PBEsol run on rhombohedral Al₃In₂P₅ in R3m, biaxial ε_∥ = -1%, (0001) plane finished: volume = 22.0 Å³ per atom